First-principles data

| formula | symmetry | functional | formation energy [eV per atom] |
|---|---|---|---|
| TbAu4Cd3 | Im-3m | r²SCAN | -0.4 |